Calculated properties

Task: estimate the r2SCAN result for N₆NbSc₅ in C2/m, No. 12.
Answer: resistivity times mean free path along worst axis 16.4 ×10⁻¹⁶ Ω m²